Simulation summary

We ran HSE06 on r2SCAN geometries on an O atom (bonded to 1 In, 1 Ga and 1 Zn; 3.68 Å from the defect) at interstitial H (charge -1; as H on metal; nearest metals Zn at 1.7 Å, In at 2.2 Å, In at 2.2 Å, Ga at 2.9 Å and In at 3.3 Å) in amorphous InGaZnO4 with a low mass density of 4.75 g cm⁻³ (remark: such values missed their lab check; a learned potential made the glass; usually not the lowest form at this charge; includes a lasting rearrangement of the glass) and found that its oxygen-17 quadrupolar coupling C_Q is 5.96 MHz.